Calculated properties

| Crystal | Space group | experiment | Theory | Result |
|---|---|---|---|---|
| Rh7Ge | P-6m2 | - | r2SCAN | density 11.95 g/cm³; cohesive energy 5.35 eV/atom; states at Fermi level 0.919 per eV per atom |
| half-Heusler TiNiSn | F-43m | density = 7.14 g/cm³ (AgAsMg type, powder, X-ray density) | r2SCAN | density 7.27 g/cm³; energy above competing phases -144 meV/atom; cohesive energy 4.78 eV/atom |
| Li2PbMgO4 | I-4m2 | - | r2SCAN | density 6.17 g/cm³; energy above competing phases 11 meV/atom; cohesive energy 4.30 eV/atom |
| BaCuSn | P6_3/mmc | - | PBE | density 5.77 g/cm³; energy above competing phases 95 meV/atom; cohesive energy 3.24 eV/atom; states at Fermi level 0.88 per eV per atom |
| spinel-type Fe2AlO4 | - | - | PBE | density 4.63 g/cm³; energy above competing phases 110 meV/atom; cohesive energy 5.42 eV/atom; states at Fermi level 0.46 per eV per atom |
| Rb2HgMnCl6 | Fm-3m | - | r2SCAN | density 3.87 g/cm³; energy above competing phases 20 meV/atom; cohesive energy 2.94 eV/atom |
| La3CuMn4O12 | R32 | - | r²SCAN+U | density 6.53 g/cm³; energy above competing phases 48 meV/atom; states at Fermi level 0.25 per eV per atom |
| Cs3Sc4S8 | R-3m | - | r2SCAN | density 3.42 g/cm³; energy above competing phases 36 meV/atom; cohesive energy 4.70 eV/atom; states at Fermi level 0.42 per eV per atom |
| MnF3 | C2/c | density = 3.701 g/cm³ (monoclinic, VF3 type, powder, 291 K, X-ray diffraction) | r²SCAN+U | density 3.66 g/cm³; energy above competing phases -82 meV/atom |
| SiO2 | Cc | density = 2.3 g/cm³ (tridymite); SiO2 (quartz, P3121): cohesive energy = 1851 kJ/mol, or 6.395 eV per atom (0 K) | r2SCAN | density 2.22 g/cm³; energy above competing phases 8 meV/atom; cohesive energy 6.46 eV/atom |
| TiPO3F3 | Pca2_1 | - | r²SCAN+rVV10 | density 2.66 g/cm³; energy above competing phases 25 meV/atom; cohesive energy 5.52 eV/atom |
| Heusler Pd2HfAl | Fm-3m | - | PBE | density 10.44 g/cm³; energy above competing phases -5 meV/atom; cohesive energy 5.12 eV/atom; states at Fermi level 0.59 per eV per atom |
| Na2Pt2In | P-3m1 | - | r2SCAN | density 8.50 g/cm³; cohesive energy 3.55 eV/atom; states at Fermi level 0.33 per eV per atom |
| Tl3VO4 | P6_3mc | - | r2SCAN | density 7.24 g/cm³; energy above competing phases 78 meV/atom; cohesive energy 4.39 eV/atom |
| MgNiO(OH)F | P3m1 | - | r²SCAN+U | density 3.87 g/cm³; energy above competing phases 31 meV/atom |
| YCoSn | F-43m | - | r2SCAN | density 6.43 g/cm³; energy above competing phases 184 meV/atom; cohesive energy 4.42 eV/atom; states at Fermi level 0.30 per eV per atom |